{"compound": "In2Au2Sn", "space_group": "#164", "system": "gallium substituting for gold (Ga_{Au}), 1 out of 12", "method": "MS-B86bl", "DOS near E_F (about ±0.4 eV) [states/eV per atom]": 0.411}
{"compound": "Ga3Al2P2As3", "space_group": "Cm", "system": "neutral Al-on-As antisite (next to 3 Al and 1 Ga), 30-atom cell", "method": "DFT-PBEsol", "remark": "doubtful: the moment doesn't fit the electron count, so bands are partly filled on this k-mesh", "calculated widest DOS gap near the Fermi level E_F [eV]": 0.472, "calculated energy of the lowest unoccupied state relative to the highest occupied state [eV]": 0.000}
{"compound": "Pd4CuIn", "space_group": "C2/m", "system": "neutral Pd vacancy (next to 3 Cu, 2 In and 7 Pd), 36-atom cell, from the pure elements", "method": "DFT-PBEsol", "E_form [eV]": 1.3}
{"compound": "TiNbSb", "space_group": "I4mm", "method": "PET-MAD-S 1.6 (machine-learned potential)", "ΔH_f [eV/atom]": -0.3}
{"compound": "HfZrMoIr", "space_group": "#216", "method": "DFT (LDA)", "atomic volume [Å³ per atom]": 17}
{"compound": "SrSi2-type BaSi2", "system": "indium substituting for silicon (In_{Si}), 1 out of 16", "method": "BLYP", "remark": "doubtful: it includes the strain energy of another functional's geometry", "ΔE_sub [eV]": 0.0}
{"compound": "ordered Sr0.5Ca2.5Mg2(110) surface", "space_group": "#123", "system": "11.1 Å thick layer", "method": "DFT-HSE06", "calculated energy gap [eV]": 0.0}
{"compound": "Bi10Se3", "space_group": "#166", "system": "chlorine substituting for selenium (Cl_{Se}) (3-fold site), 1 out of 12", "method": "PET-MAD-S 1.6+D3(BJ) (machine-learned potential)", "ΔE_sub [eV]": -0.1}
{"compound": "Rh2CoRu5Ni4", "space_group": "#8", "method": "SevenNet-0 (machine-learned potential)", "polycrystalline shear modulus in the Voigt-Reuss-Hill approximation [GPa]": 48.07, "Young's modulus (Voigt–Reuss–Hill average) [GPa]": 135.1, "highest Gamma-point phonon wavenumber of the calculated cell [cm⁻¹]": 242.3, "excess enthalpy over a mechanical mixture of Amm2 RhCo3Ni2 and Amm2 RhRu3Ni2 [meV per atom]": 9.829, "Poisson's ratio (Hill)": 0.406, "polycrystalline longitudinal elastic wave velocity v_l [km/s]": 5.280}
{"compound": "SnSi2GeSe8", "space_group": "C2", "method": "MACE-MPA-0 (machine-learned potential)", "atomic volume [Å³ per atom]": 29}
{"compound": "MgCdZnS3", "space_group": "#8", "system": "neutral sulfur-site vacancy (V_{S}) (next to 1 Cd, 2 Mg and 1 Zn), 36-atom supercell, referenced to the pure elements", "method": "r²SCAN+rVV10", "E_form [eV]": 4.0}
{"compound": "Ta2NiGe", "space_group": "#11", "method": "r²SCAN+rVV10", "atomic volume [Å³ per atom]": 15}
{"compound": "Fr2WBr6", "system": "(111) film, about 12 Å thick (on the ordered crystal's own axes)", "method": "DFT-PBEsol", "DOS near E_F (about ±0.2 eV) [states/eV per atom]": 1.362}
{"compound": "ZnN6", "space_group": "#5", "system": "thallium substituting for zinc (Tl_{Zn}), 1 out of 4", "method": "DFT-HSE06", "remark": "doubtful: the cell isn't fully relaxed", "calculated widest DOS gap near the Fermi level E_F [eV]": 2.986, "calculated energy of the lowest unoccupied state relative to the highest occupied state [eV]": 0.863, "M_tot per cell [μ_B]": 1, "max. atomic spin moment m_s [μ_B]": 0.207}
{"compound": "Sr2MnReSi2", "space_group": "#115", "method": "DFT (LDA)", "DOS near E_F (about ±0.4 eV) [states/eV per atom]": 0.809, "spin polarisation near the Fermi level [%]": -1.03, "max. atomic spin moment m_s [μ_B]": 2.501}
{"compound": "AtBr2Cl", "space_group": "#36", "method": "DFT (LDA)", "direction-averaged hole mass m_h (harmonic mean) [mₑ]": 1.169, "polycrystalline shear modulus in the Voigt-Reuss-Hill approximation [GPa]": 9.93, "Young's modulus (Voigt–Reuss–Hill average) [GPa]": 25.92, "highest Gamma-point phonon wavenumber of the calculated cell [cm⁻¹]": 236.0, "Poisson's ratio (Hill)": 0.305}
{"compound": "Hf3MnRu2", "space_group": "#123", "method": "vdW-DF2", "magnetization M [μ_B/atom]": 0.0}
{"compound": "BaSrHfZrO6", "space_group": "#216", "method": "DFT-HSE06", "calculated energy gap [eV]": 4.8}
{"compound": "K2PdF4(110) surface", "space_group": "#12", "system": "10.0 Å thick layer", "method": "DFT-HSE06", "calculated energy gap [eV]": 4.3}
{"compound": "SrS2O6", "space_group": "R3", "system": "sheet, 4 layers", "method": "HSE06+D3", "conduction band minimum below the vacuum level [eV]": 1.9}
{"compound": "Ca3Ag2", "space_group": "#127", "method": "PET-OMat-S (machine-learned potential)", "polycrystalline shear modulus in the Voigt-Reuss-Hill approximation [GPa]": 13.50, "Young's modulus (Voigt–Reuss–Hill average) [GPa]": 35.07, "c11 [GPa]": 45.82, "c12 [GPa]": 20.36, "c13 [GPa]": 23.98, "c33 [GPa]": 35.18}
{"compound": "NbW4(100) surface", "space_group": "#12", "system": "19.4 Å thick layer", "method": "DFT-r2SCAN", "work function [eV]": 4.4}
{"compound": "In4PAs2Sb(100) surface", "space_group": "#121", "system": "6.1 Å thick layer", "method": "HISS", "remark": "doubtful: it includes the strain energy of another functional's geometry", "surface energy per unit area [J m⁻²]": 0.9}
{"compound": "Ga2GeO5", "space_group": "#58", "system": "phosphorus substituting for oxygen (P_{O}) (site 2 of 4), 1 out of 20", "method": "DFT (LDA)", "calculated energy of the lowest unoccupied state relative to the highest occupied state [eV]": 0.530}
{"compound": "Au5Sn4", "space_group": "I4/m", "method": "PET-OMat-S (machine-learned potential)", "atomic volume [Å³ per atom]": 25}
{"compound": "VRh", "space_group": "P4/mmm", "system": "(110) surface, 21.0 Å film", "method": "WC", "work function [eV]": 4.7}
{"compound": "ScInCrO6", "space_group": "#42", "method": "DFT (LDA)", "calculated energy gap [eV]": 1.8}
{"compound": "YbCoO3", "space_group": "#62", "method": "TASK", "remark": "4f levels left out", "calculated minimum direct band gap [eV]": 0.954}
{"compound": "Ti2HgBr4", "space_group": "#12", "method": "DFT-PBEsol", "shortest interatomic distance [Å]": 2.544}
{"compound": "CaCo2P2", "space_group": "P3221", "method": "DFT-HSE06", "length of lattice vector a [Å]": 6.282, "unit-cell edge length c [Å]": 6.518}
{"compound": "MgTa4Rh5", "space_group": "#123", "method": "DFT-PBEsol", "DOS near E_F (about ±0.4 eV) [states/eV per atom]": 0.765}
{"compound": "Mg3PtPd2(101) surface", "space_group": "#123", "system": "11.5 Å thick layer", "method": "DFT-r2SCAN", "avg. NN distance r_NN [Å]": 2.675, "film thickness t from the outermost nuclear positions [Å]": 10.55, "shortest interatomic distance [Å]": 2.608}